Task: estimate the r2SCAN ΔSCF on r2SCAN+rVV10 geometries result for a surface Ga atom (bonded to 3 N, and to O of the adsorbate; level with the adsorbate-free surface's top heavy atom; Ga-N 1.85 to 1.98 Å, Ga-adsorbate O 1.89 Å) beside reacted hexafluoroacetylacetone (enol) (split into C5HF6O2 (on Ga and N) and H (on N)) on bare, unpassivated (10-10) GaN (surface coverage 1.01 nm⁻²) (remark: its lab check passed, but had no case like this; its calibration, in a metal, may not carry over; other products may be lower).
Answer: core-level Ga 2p3/2 binding energy (from the vacuum level of the adsorbate-free surface, calibrated to one measured line) 1121.60 eV

Task: estimate the HSE06 ΔSCF on r2SCAN+rVV10 geometries result for a surface Ga atom (bonded to 5 O, and to Cl of the adsorbate; 1.8 Å below the adsorbate-free surface's top heavy atom) beside the adsorbed product of the step O-H* + AlCl3 → O-AlCl2* + HCl on hydroxylated β-Ga2O3(010), with 5.8 terminal OH and 5.8 bridging OH per nm² (coverage 0.73 per nm²) (remark: its lab check passed, but had no case like this; its calibration, in a metal, may not carry over; the product may have lower forms).
Answer: core-level Ga 2p3/2 binding energy (from the vacuum level of the adsorbate-free surface, calibrated to one measured line) 1122.73 eV

Q: What does r2SCAN ΔSCF on r2SCAN+rVV10 geometries give for a surface Ga atom (bonded to 3 As, and to O of the adsorbate; 0.5 Å below the adsorbate-free surface's top heavy atom) beside intact adsorbed H2O2 on bare, unpassivated (110) GaAs (surface coverage 0.74 nm⁻²) (remark: its lab check passed, but had no case like this; its calibration, in a metal, may not carry over; at best metastable, as a reacted form is lower)?
A: The core-level Ga 2p3/2 binding energy (from the vacuum level of the adsorbate-free surface, calibrated to one measured line) is 1122.03 eV.

Q: What does PBEsol ΔSCF on r2SCAN+rVV10 geometries give for a surface Ga atom (bonded to 4 O, and to N of the adsorbate; 1.0 Å below the adsorbate-free surface's top heavy atom) beside the adsorbed product of the step O-Hf(NMe2)3* + H2O → O-Hf(NMe2)2(OH)* + HNMe2 (earlier: Hf(NMe2)4 binds at O-H and loses NMe2 as HNMe2) on am-InGaZnO4 with a surface OH concentration of 6.9 per nm² (surface coverage 0.86 nm⁻²) (remark: its lab check passed, but had no case like this; one small patch, and a learned potential made the glass; the surface is metastable, as it has a lower form; its calibration, in a metal, may not carry over; the product may have lower forms)?
A: The core-level Ga 2p3/2 binding energy (from the vacuum level of the adsorbate-free surface, calibrated to one measured line) is 1121.60 eV.

Q: What does PBEsol ΔSCF on r2SCAN+rVV10 geometries give for a Ga atom (bonded to 3 Br, and to O of the surface) of intact adsorbed GaBr3 on α-cristobalite SiO2(101) with 4.9 single silanols per nm² (coverage 0.61 per nm²) (remark: its lab check passed, but had no case like this; its calibration, in a metal, may not carry over)?
A: The core-level Ga 2p3/2 binding energy (from the vacuum level of the adsorbate-free surface, calibrated to one measured line) is 1124.15 eV.

Task: estimate the r2SCAN ΔSCF on r2SCAN+rVV10 geometries result for a surface Ga atom (bonded to 3 As, and to O of the adsorbate; 0.6 Å below the adsorbate-free surface's top heavy atom) beside intact adsorbed RuO4 on bare, unpassivated (110) In0.5Ga0.5As (surface coverage 0.69 nm⁻²) (remark: its lab check passed, but had no case like this; the alloy is an ordered stand-in; its calibration, in a metal, may not carry over; a bond of the surface opens).
Answer: core-level Ga 2p3/2 binding energy (from the vacuum level of the adsorbate-free surface, calibrated to one measured line) 1121.67 eV